DFT results

DFT-PBEsol gives cubic palladium (space group Fm$\bar{3}$m) (-1.6% uniaxial strain along [111]) a density of states within about 0.2 eV of the Fermi level of 2.158 states/eV per atom, a mean Fermi velocity of 3.023 10⁵ m/s, a Drude plasma energy (mean over directions) of 7.579 eV, a Drude plasma energy (in the basal plane) of 7.402 eV, a Drude plasma energy (along c) of 7.923 eV and a resistivity times mean free path, ρλ (mean over directions) of 3.966 10⁻¹⁶ Ω m². Experimentally, unstrained Pd (Fm-3m) has a plasma energy of 6.5 eV (crystalline, Drude range up to 0.16 eV, damping 0.16 eV, optical) and a plasma energy of 5.67 eV (from infrared Drude fit, optical).
DFT-PBEsol gives Ti2Pd3Ag (space group P4mm) a density of states within about 0.2 eV of the Fermi level of 0.445 states/eV per atom, a Drude plasma energy (mean over directions) of 3.731 eV, a Drude plasma energy (in the basal plane) of 4.124 eV, a Drude plasma energy (along c) of 2.782 eV, a resistivity times mean free path, ρλ (mean over directions) of 17.38 10⁻¹⁶ Ω m² and a resistivity times mean free path, ρλ (in the basal plane) of 14.03 10⁻¹⁶ Ω m².
DFT-r2SCAN predicts that tetragonal Ti$_2$SiC (space group P4/mmm) (+1% uniaxial strain along [100], other dimensions held) has a density of states within about 0.2 eV of the Fermi level of 0.162 states/eV per atom, a mean Fermi velocity of 3.924 10⁵ m/s, an energy relative to the unstrained cell of 1.225 meV/atom and a uniaxial stress, positive in tension of 2.903 GPa.
DFT-PBEsol gives ScAu5 (space group P-62m) (remark: doubtful: the average over energy may be far from the value at the Fermi level itself, and can even change the other way) a density of states within about 0.2 eV of the Fermi level of 0.499 states/eV per atom.
HSE12 predicts that Ti4C3N (space group P4/mmm) has a density of states within about 0.2 eV of the Fermi level of 0.172 states/eV per atom.
DFT (LDA) predicts that CaNi4AsP2 (space group P4/mmm) has a density of states within about 0.2 eV of the Fermi level of 0.625 states/eV per atom.
HSE12 predicts that C49 hafnium disilicide (space group Cmcm) has a density of states within about 0.2 eV of the Fermi level of 0.219 states/eV per atom.
LAK predicts that rhombohedral W$_2$GaC (space group R3m) (on the lattice of V2GaC) has a density of states within about 0.2 eV of the Fermi level of 0.466 states/eV per atom and a mean Fermi velocity of 4.526 10⁵ m/s.
GFN1-xTB (tight binding) gives Si2Ge3C (space group Imm2) (+2.25% shear strain between [010] and [100]) a density of states within about 0.2 eV of the Fermi level of 0.029 states/eV per atom, an energy relative to the unstrained cell of 1.017 meV/atom and a shear stress of 0.742 GPa.
DFT (LDA) gives tetragonal Ti$_2$NbSn (space group P4/mmm) a density of states within about 0.2 eV of the Fermi level of 0.767 states/eV per atom and a mean Fermi velocity of 3.415 10⁵ m/s.
DFT-PBEsol predicts that tetragonal CaPt$_3$P (space group P4mm) has a density of states within about 0.2 eV of the Fermi level of 0.464 states/eV per atom, a shear modulus (Hill average) of 64.58 GPa, a Young's modulus (Hill average) of 171.1 GPa, an elastic constant C11 of 218.9 GPa, an elastic constant C12 of 114.0 GPa and an elastic constant C13 of 131.6 GPa.
DFT-r2SCAN gives T′-La2CuO4 (space group I4/mmm) (-2.25% biaxial strain in the (100) plane) a density of states within about 0.2 eV of the Fermi level of 0.113 states/eV per atom, an energy relative to the unstrained cell of 9.565 meV/atom and a mean in-plane stress, positive in tension of -4.976 GPa.
PBEsol+SOC predicts that InFeVBr6 (space group P312) (remark: not the ground state) has a density of states within about 0.2 eV of the Fermi level of 1.310 states/eV per atom, a largest spin moment on one atom of 3.511 μB and a largest orbital moment on one atom, in size of 0.168 μB.
DFT (LDA) predicts that orthorhombic TaNb$_2$Mo$_3$ (space group Cmmm) has a density of states within about 0.2 eV of the Fermi level of 0.598 states/eV per atom.
DFT-HSE06 gives hexagonal Sc$_2$TiB$_6$ (space group P6/mmm) a density of states within about 0.2 eV of the Fermi level of 0.215 states/eV per atom.
HISS+SOC predicts that tetragonal Sc$_2$HfInC (space group P4/mmm) (+1.5% uniaxial strain along [110], other dimensions held) has a density of states within about 0.2 eV of the Fermi level of 0.323 states/eV per atom, an energy relative to the unstrained cell of 3.154 meV/atom and a uniaxial stress, positive in tension of 3.603 GPa.